{"formula": "amorphous In-Ga-Zn oxide (In:Ga:Zn = 10:1:1)", "case": "O atom (bonded to 2 In and 2 Zn at 2.01 to 2.19 Å), defect-free, quenched sample 5", "xc": "LAK on r2SCAN geometries", "remark": "such values missed their lab check; a learned potential made the glass", "NQCC C_Q for ¹⁷O [MHz]": -3.08}